Simulation summary

crystal, space group, functional, lowest optical phonon frequency at Γ (imaginary shown as negative) [1/cm]
GeSi3, Fmm2, Tersoff (force field), 208.0